- SnNaN(11-20) (#186), 6.6 Å thick film: HSE06@PBE electron affinity 2.53 eV
- GaInS3(11-20) (#161), 6.4 Å thick film: PBEsol electron affinity 4.99 eV
- 6H-ZnS (P63mc), (10-10) surface, 7.7 Å film: LDA electron affinity 4.23 eV [experiment: ZnS (zincblende, F-43m): electron affinity = 3.9 eV]
- LiF (Fm-3m), (001) surface, 13.7 Å film: LDA electron affinity 0.86 eV [experiment: LiF (Fm-3m): electron affinity = 1 eV (nanostructure, 15 nm nanocrystalline film on Si(001), not epitaxial, (e)]
- TlBaSiH(11-20) (#156), 11.3 Å thick film: LDA electron affinity 3.62 eV
- β-Ga2O3 (C2/m), (001) surface, 22.6 Å film: HSE06@PBE electron affinity 5.21 eV [experiment: Ga2O3 (C2/m): electron affinity = 4 eV (approximate)]
- AlScN2(110) (#123), 6.4 Å thick film: r2SCAN electron affinity 1.97 eV
- GaS (R-3m), sheet, 2 layers: PBEsol+D3(BJ) electron affinity 3.89 eV
- disilicon dinitride oxide (Si2N2O), (110) slab, approximately 14 Å thick, with Sb on the outermost N sites: PBEsol+D3 electron affinity 4.16 eV
- Al2PCl (Pmn21), sheet, 1 layer: RPBE+D3 electron affinity 5.29 eV
- AgKSiO3(001) (#15), 5.0 Å thick film: r2SCAN electron affinity 1.54 eV
- SnPbS2(100) (#12), 8.2 Å thick film: HSE06 electron affinity 3.35 eV
- silver carbonate (Ag2CO3) (#11), (001) face, 14.8 Å thick film: r2SCAN electron affinity 5.37 eV
- cadmium metaarsenate (CdAs2O6) (#162), (11-20) face, 4.9 Å thick film: PBEsol electron affinity 5.43 eV
- MoSeTe (#156), 2D slab, 2-layer-thick film: MS2 (remark: doubtful) electron affinity 4.94 eV
- SnSi2Ge3(010) (#44), H-passivated thin film, t = 18.2 Å: LAK electron affinity 3.29 eV
- CdGeBrCl5, 2D slab: PBE (remark: doubtful) electron affinity 4.95 eV
- Al2In2PAs3(010) (#8), 6.1 Å thick film: PBEsol+D3 electron affinity 4.76 eV
- BiSbTe3 (#160), 2D slab, 3-layer-thick film: HSE06 (remark: doubtful) electron affinity 4.29 eV
- Al2CS (R3m), (11-20) surface, 6.9 Å film: HSEsol electron affinity 3.50 eV
- wurtzite aluminum nitride(11-20) (#186), 6.3 Å thick film: HSE06@PBE electron affinity 2.73 eV [experiment: AlN (P63mc): electron affinity = 1.9 eV]
- CsI, (001) film, about 8 Å thick, with Rb for the outermost Cs: PBEsol electron affinity 1.82 eV
- ferroelectric LiNbO3 (R3c), (11-20) surface, 7.7 Å film: PBEsol electron affinity 4.32 eV [experiment: LiNbO3 (R3c): electron affinity = 1.5 eV]
- corundum-type indium oxide(0001), 9.7 Å thick film: PBEsol electron affinity 5.16 eV [experiment: In2O3 (Ia-3): electron affinity = 4.5 eV]
- ZrSiO4, (001) film, about 8 Å thick, with S for the outermost O: PBE electron affinity 4.69 eV
- InAlO3 (R3m), (11-20) surface, 4.9 Å film: PBEsol electron affinity 4.92 eV
- perovskite barium zirconium sulfide(100), 14.2 Å thick film: vdW-DF-cx electron affinity 4.85 eV
- lithium gallate (LiGaO2) (#92), (001) face, 9.6 Å thick film: PBEsol+D3(BJ) electron affinity 3.68 eV
- monoclinic HfO2 (P21/c), (010) surface, 5.2 Å film: RPBE electron affinity 1.26 eV [experiment: HfO2 (phase not stated): electron affinity = 2.7 eV]
- 1T-tin diselenide, 2D slab, 4-layer-thick film: TPSS electron affinity 5.30 eV [experiment: SnSe2 (P-3m1): electron affinity = 5.18 eV (n-type)]
- RbO3Br(11-20) (#160), 12.3 Å thick film: r2SCAN+D3(BJ)-ATM electron affinity 2.34 eV
- Pb2SeTe(11-20) (#166), 4.4 Å thick film: PBE electron affinity 3.42 eV